formula; space group; system; method; remark; result
orthorhombic Na2InGaS4; No. 38; -; GGA-PBEsol; -; formation energy -0.9 eV/atom
rhombohedral Tl4MnHfF12; No. 166; at 6 GPa; GGA-PBEsol; -; "hole mass (harmonic mean over directions) 1.739 m_e; largest spin moment on one atom 2.627 μB"
rhombohedral CdSiBr6; No. 148; -; GGA-PBEsol; -; calculated band gap 1.2 eV
orthorhombic Nb11Mo; No. 65; -; HSE06; -; density of states within about 0.4 eV of the Fermi level 1.103 states/eV per atom
tetragonal Be8CoIrAl2; No. 115; at 6 GPa; r²SCAN; -; calculated band gap 0.5 eV
monoclinic C18H8N4O2; No. 12; at 2 GPa; rVV10; without LO-TO splitting; highest zone-center phonon frequency 3129 cm-1
tetragonal Co4AgRu5; No. 123; +2% uniaxial strain along [100]; GGA-PBEsol; -; calculated band gap 0.0 eV
monoclinic Cu2In; No. 12; -; MS-B86bl; -; density of states within about 0.2 eV of the Fermi level 0.241 states/eV per atom
triclinic In2Si4O11; No. 2; -; v2-sregTM; -; calculated smallest direct gap 2.545 eV
trigonal CoAg2Cu3Sn6; No. 156; -; HSE06; -; density of states within about 0.4 eV of the Fermi level 0.317 states/eV per atom
hexagonal SrAuAs; No. 187; +2.4% biaxial strain in the (0001) plane, other dimensions held; LAK; -; density of states within about 0.2 eV of the Fermi level 0.032 states/eV per atom
C5H5I3GaN; P21/c; -; BEEF-vdW; doubtful; hole mass (harmonic mean over directions) 4.593 m_e
Sc2SbSe; R-3m; -; LAK; -; "density of states within about 0.2 eV of the Fermi level 0.465 states/eV per atom; mean Fermi velocity 5.149 10⁵ m/s"
tetragonal YPd6Sb; No. 123; +2.4% uniaxial strain along [001]; r²SCAN; -; volume 17 Å³/atom
SrTaNO2; Pmc21; +2% uniaxial strain along [010], other dimensions held; GGA-PBEsol; -; mean electron effective mass 0.56 m_e
monoclinic Sn3Cd4SeTe6; No. 12; on the lattice of Sn3Ge4SeTe6; vdW-DF-cx; -; calculated band gap 0.0 eV